Computed values

Q: What does DD-r2SCAN give for interstitial H in β-Si3N4 (space group P63/m) (net spin 1 μB at charge 0 and 0 μB at charge -1, in a metastable form at charge -1) (remark: one charge is never the lowest (negative U); such values missed their lab check)?
A: The vertical transition energy for radiative electron capture, initial charge state 0 is 1.87 eV, the vertical electron photoionization energy of the defect in charge state -1 is 5.72 eV, the vertical optical emission energy, defect to valence band, charge -1 before capture is 1.23 eV and the vertical hole photoionization energy of the defect in charge state 0 is 5.08 eV.

Q: What does HISS give for the hydrogen-hydrogen pair (H_i–H_i) in monoclinic hafnium(IV) oxide (space group No. 14) (net spin 1 μB at charge +1 and 0 μB at charge 0, in a metastable form at charge 0) (remark: one charge is never the lowest (negative U); a lower electronic state was found; the host also self-traps holes; such values missed their lab check)?
A: The vertical optical emission energy, defect to valence band, charge 0 before capture is 5.36 eV.

Q: What does r²SCAN give for interstitial Tc in diamond cubic Si (space group Fd-3m) (net spin 0 μB at charge +1 and 1 μB at charge 0) (remark: such energies were too low in their lab check)?
A: The vertical transition energy for radiative electron capture, initial charge state +1 is 0.39 eV, the vertical electron photoionization energy of the defect in charge state 0 is 0.42 eV, the vertical optical emission energy, defect to valence band, charge 0 before capture is 0.35 eV and the vertical hole photoionization energy of the defect in charge state +1 is 0.38 eV.

Q: What does DD-r2SCAN give for the scandium-vacancy pair (Sc_Ga–Va_N) in GaN (gallium mononitride) (net spin 0 μB at charge +3 and 1 μB at charge +2, in a metastable form at charge +3) (remark: the pair isn't bound at some charges; such values missed their lab check)?
A: The vertical transition energy for radiative electron capture, initial charge state +3 is 2.57 eV and the vertical hole photoionization energy of the defect in charge state +3 is 1.12 eV.